According to DFT (r2SCAN), Ga20Mo4Te (space group I4/m) has an electronic density of states at the Fermi level N(E_F) of 0.30 per eV per atom.

According to DFT (r2SCAN), Ta2Ru5Ge (space group Pbam) has an electronic density of states at the Fermi level N(E_F) of 0.53 per eV per atom.